| Crystal | Space group | System | experimental value | Method | Remark | Result |
|---|---|---|---|---|---|---|
| Sc3Pt4In | R-3m | (10-10) surface, 5.3 Å film | - | HSE06 | - | density of states N(E) averaged over approximately EF ± 0.2 eV 0.390 states/eV per atom |
| CaZn2Si2 | I4/mmm | (100) surface, 4.2 Å film | - | r2SCAN | - | E_surf 0.99 J/m2 |
| Cd6SSe5 | Cmmm, no. 65 | - | - | HSE06 | doubtful: the average over energy may be far from the value at the Fermi level itself, and can even change the other way | density of states N(E) averaged over approximately EF ± 0.4 eV 0.093 states/eV per atom |
| Ni2Co3Fe5 | C2/m, no. 12 | - | - | EAM (force field) | - | volume per atom 11.4 A^3/atom |
| Ge | P43212 | (100) surface, 14.8 Å film, hydrogen-capped | - | HSE06 | - | computed VBM–CBM gap 1.53 eV |
| TiZrAs2 | P63mc, no. 186 | (11-20) facet, 3.7 Å thin film | - | PBEsol | - | density of states N(E) averaged over approximately EF ± 0.2 eV 0.596 states/eV per atom |
| CuPdSrAsSb | P4/nmm, no. 129 | (100) facet, 9.0 Å thin film | - | r2SCAN | - | E_surf 0.68 J/m2 |
| Co | P6/mmm, no. 191 | - | Co (P63/mmc): saturation moment per atom = 1.7 μB (bulk) | r2SCAN | - | magnetic moment 1.76 Bohr magnetons per atom |
| Rh5Cr | P-62m, no. 189 | (10-10) facet, 12.0 Å thin film | - | HSE12s | - | computed VBM–CBM gap 0.00 eV |
| Ni11CoFe4 | P4/mmm, no. 123 | - | - | PET-OMat-S (machine-learned potential) | - | bulk modulus B 162 GPa |
| Ir4ZrHf | F-43m, no. 216 | - | - | MACE-MPA-0 (machine-learned potential) | - | Poisson's ratio (Hill) 0.345; longitudinal sound velocity vl (polycrystalline) 4.597 km/s; S-wave velocity of the polycrystalline material 2.233 km/s; Debye characteristic temperature from elastic data 291.1 K |
| Sn2ZrS2Se4 | Cm, no. 8 | - | - | LDA | doubtful: the gap is so narrow that the bands may be inverted | directional harmonic mean hole mass ⟨1/mh*⟩⁻¹ 0.388 m0 |
| AuAl | P4/nmm | (101) surface, 8.8 Å film | - | r2SCAN+SOC | - | work function φ 4.35 eV |
| ThCs2I6 | Fm-3m, no. 225 | (111) facet, 20.6 Å thin film | - | PBEsol | - | ionization energy 5.83 eV |
| gray antimony (Sb) | - | Sc on a lattice site (Sc_Sb), doped with 1.85% scandium | - | LDA | doubtful: the k-mesh, or the interpolation on it, may be too coarse | density of states N(E) averaged over approximately EF ± 0.4 eV 0.194 states/eV per atom |
| In2Rh | P-62m, no. 189 | (10-10) facet, 19.2 Å thin film | - | r2SCAN | - | density of states N(E) averaged over approximately EF ± 0.2 eV 0.411 states/eV per atom |
| Sb2AsSe2 | C2/m | sheet, 1 layer | - | HSE12s+SOC | - | electron affinity 3.50 eV |
| HfZr2 | Cmcm | (001) surface, 5.1 Å film | - | PBEsol | - | density of states N(E) averaged over approximately EF ± 0.2 eV 1.541 states/eV per atom |
| Zn4CdSe2Te3 | Cm, no. 8 | (010) facet, 6.3 Å thin film | - | HISS | - | electron affinity 3.32 eV |
| ZrBa2Li2S5 | C2/m, no. 12 | - | - | HISS+SOC | - | computed Eg^dir 2.650 eV; directional harmonic mean hole mass ⟨1/mh*⟩⁻¹ 0.676 m0 |
| TaTi3C | C2/m, no. 12 | F dopant on a C site (F_C), 1 out of 6 | - | r2SCAN+SOC | - | density of states N(E) averaged over approximately EF ± 0.4 eV 1.012 states/eV per atom |
| Ge2SbS3 | P-1, no. 2 | neutral Sb vacancy defect (Vac_Sb), 36-atom supercell, elemental reference states | - | LDA | doubtful: it includes the strain energy of another functional's geometry | defect formation enthalpy ΔHf 0.55 eV |
| Hg2Ca3As3P | Cm, no. 8 | - | - | HSE06 | - | computed VBM–CBM gap 0.00 eV |
| Al5Ni4Ta | P4/mmm, no. 123 | (110) facet, 4.0 Å thin film | - | PBEsol | - | work function φ 4.61 eV |
| Zn3BeSe4 | R3m, no. 160 | (11-20) facet, 5.8 Å thin film | - | HISS | - | computed Eg^dir 3.570 eV |
| KScS2 | R-3m | P substituting for S, 1 in 14 | - | HSE06 | - | substitution energy E_sub 3.39 eV |
| Sn2Ag2La | I4/mmm, no. 139 | (100) facet, 6.8 Å thin film | - | HSE12 | - | computed VBM–CBM gap 0.00 eV |
| UNI | P4/nmm | sheet, 2 layers | - | LDA+U | - | largest local spin magnetic moment μ_spin 2.001 μ_B |
| MoNb2Zr | P4/mmm, no. 123 | (110) facet, 4.6 Å thin film | - | HSE03 | - | density of states N(E) averaged over approximately EF ± 0.2 eV 1.173 states/eV per atom |
| VCsN2 | Fd-3m, no. 227 | Ta dopant on a vanadium site (Ta_V), 1 out of 8 | - | PET-OMat-S (machine-learned potential) | - | substitution energy E_sub -0.56 eV |
| Ga3AlN3As | Pm | - | - | PET-OMAD-S (machine-learned potential) | - | enthalpy of formation -0.45 eV per atom |
| Fe2Si | P-3m1, no. 164 | Os dopant on a Fe site (Os_Fe) (next to 8 Fe), 1 out of 24 | - | r2SCAN | doubtful | density of states N(E) averaged over approximately EF ± 0.4 eV 0.598 states/eV per atom; spin polarisation near the Fermi level -29.62 %; net magnetic moment of the simulation cell (spin only) 38.78 μ_B; largest local spin magnetic moment μ_spin 2.817 μ_B |